DFT results

Crystal & Space group & Theory & Remark & Enthalpy of formation [eV atom⁻¹] & measured \\
\hline
LaScAl2 & P4/mmm & hybrid DFT (HSE06) & - & -0.47 & - \\
Te4As3PCl4 & P3m1 & rVV10 & - & -0.40 & - \\
Ni5SbTe2 & I4/mmm & hybrid DFT (HSE06) & doubtful: it includes the strain energy of another functional's geometry & -0.25 & - \\
MgYCuGa & F-43m & DFT (PBEsol) & - & -0.38 & - \\
Ag4CuAu3As4 & I-42m & hybrid DFT (HSE06) & - & 0.12 & - \\
NbTiSi4 & C2/m & DFT (r2SCAN) & - & -0.36 & - \\
HfZrSi2O8 & I-4m2 & DFT (r2SCAN) & - & -3.44 & - \\
CaLaAgTe3 & P2_1/m & rSCAN & doubtful: it includes the strain energy of another functional's geometry & -1.44 & - \\
WReS4 & P-6m2 & rVV10 & - & -0.62 & - \\
AuSn & P2_1/m & AM05 & doubtful: it includes the strain energy of another functional's geometry & -0.16 & AuSn (hexagonal, P63/mmc): formation enthalpy -30.5 kJ/mol (298 K) \\
SrOs2O6 & P-31m & TPSS & doubtful: it includes the strain energy of another functional's geometry & -1.42 & - \\
ZrTiHfN3 & Imm2 & AM05 & doubtful: it includes the strain energy of another functional's geometry & -2.04 & - \\
CdSn2As2 & R-3m & optB86b-vdW & - & -0.08 & - \\
Ru4Zn3NiP4 & P-43m & hybrid DFT (HSE06) & - & -0.24 & - \\
Cs2NaNbSe4 & I-42m & vdW-DF3-opt1 & - & -1.11 & - \\
NbRhPtPd & I-4m2 & DFT (PBEsol) & - & -0.56 & - \\
GaAl4N2Sb3 & I-4m2 & DFT (LDA) & - & -0.28 & - \\
Al5N2PAs2 & R3m & DFT (PBEsol) & - & -0.49 & - \\
CuGePSe & R3m & OFR2 & - & -0.17 & - \\
cubic Ti2C & - & WC & doubtful: it includes the strain energy of another functional's geometry & -0.73 & - \\
LaCuAl3 & I4mm & BLYP & - & -0.54 & - \\
ZrAgAu4 & F-43m & MACE-MPA-0 (machine-learned potential) & - & -0.12 & - \\
Ag2PbSnS2Se2 & C2 & WC & doubtful: it includes the strain energy of another functional's geometry & -0.26 & - \\
ErMo5 & P4/mmm & PET-OMat-S (machine-learned potential) & - & 0.14 & - \\
TiPdAg2 & Pmmn & vdW-DF-C09 & doubtful: it includes the strain energy of another functional's geometry & -0.22 & - \\
RuRhAl2 & P4/mmm & hybrid DFT (HSE06) & doubtful: it includes the strain energy of another functional's geometry & -1.17 & - \\
Ti3W2Si2C7 & R3m & r2SCAN+rVV10 & doubtful: it includes the strain energy of another functional's geometry & -0.03 & - \\
ordered Cd0.5Zn0.5PbAs2 & I-4 & DFT (PBEsol) & - & 0.05 & - \\
scheelite-type CaMoO4 & I4_1/a & MS2 & doubtful: it includes the strain energy of another functional's geometry & -2.66 & formation enthalpy -372.3 kcal/mol (298 K) \\
ordered In0.5Ga0.25Al0.25As & P-4m2 & DFT (r2SCAN) & - & -0.44 & - \\
Ag4RhNi & I422 & AM05 & doubtful: it includes the strain energy of another functional's geometry & 0.34 & - \\
LuTaSe4 & P2/c & DFT (PBEsol) & - & -1.03 & - \\